DFT results

Ge1 Pb3 Tm5(0001) surface (space group P63/mcm, no. 193)
functional: GGA-PBEsol
surface formation energy: 1.15 J/m²